Task: estimate the DFT (PBEsol) result for the band of the C-C stretch of CH3 bonded to C (the lower in wavenumber of 2 such; one mode per cell) at the reacting site after the step O-HfCl3* + iPrOH → O-HfCl2(OiPr)* + HCl (earlier: HfCl4 binds at O-H and loses Cl as HCl) on hydroxylated α-cristobalite SiO2(101) (single silanols, 4.9 OH/nm²) (cell area 1.6 nm²) (remark: not checked against measurements; another conformer than in r2SCAN+rVV10; the product may have lower forms).
Answer: infrared intensity (per cell, field normal to the surface) 0.6 km/mol